Computed values

Rh4As3Te5 in No. 146; r2SCAN; enthalpy of formation -0.50 eV atom⁻¹
MgTeO4 in No. 13; r2SCAN; enthalpy of formation -1.77 eV atom⁻¹
HgTi3N in No. 221; r2SCAN; enthalpy of formation -0.97 eV atom⁻¹
Na2Cu2Si4O11 in P-1; r2SCAN; enthalpy of formation -2.38 eV atom⁻¹
FeTlO3 in No. 194; r2SCAN+rVV10; enthalpy of formation -1.26 eV atom⁻¹
SnBaLi2S4 in No. 121; r2SCAN; enthalpy of formation -1.46 eV atom⁻¹
PdBa2I4 in No. 123; r2SCAN+rVV10; enthalpy of formation -1.42 eV atom⁻¹
Ag2Cu15Ca2 in No. 166; r2SCAN; enthalpy of formation -0.05 eV atom⁻¹
Ni3SnSbS2 in R-3m, no spin; r2SCAN+rVV10; enthalpy of formation -0.36 eV atom⁻¹
BaRa2K3Sb3 in No. 44; r2SCAN; enthalpy of formation -0.94 eV atom⁻¹
CuK4CsSb2 in No. 166, no spin; r2SCAN+rVV10; enthalpy of formation -0.50 eV atom⁻¹
double perovskite UCaSr2O6; r2SCAN+U; enthalpy of formation -3.40 eV atom⁻¹